DFT results

At the DFT-PBEsol level, tetragonal ordered In0.5Al0.5P (P-4m2) shows a lattice constant a of 4.010 Å, a lattice constant c of 11.34 Å, a density of 3.712 g/cm³, a mean distance to the nearest neighbour of 2.437 Å, a shortest distance from Al to its first shell of neighbours of 2.385 Å and a longest distance from Al to its first shell of neighbours of 2.397 Å.